Q: What does MS0 give for the neutral point defect H_i in CoRuTa2Si2 (R-3m, rhombohedral) (24-atom cell, μi = μi(pure element)) (remark: doubtful: it includes the strain energy of another functional's geometry)?
A: The formation energy is -0.06 eV.